Calculated properties

Calculations on the silver tantalum oxide AgTaO3 (space group C2/c) with PBE yield a mean distance d_avg of the 4 nearest atoms from the Ta site of 1.887 angstrom.